Simulation summary

## (110) AlGaZnGeN₄ surface [I-4]
r2SCAN meta-GGA results
surface energy: 2.98 J/m2

## (010) Ca₅Sb₂Te₂ surface [Cmce]
r2SCAN+rVV10 results
surface energy: 0.70 J/m2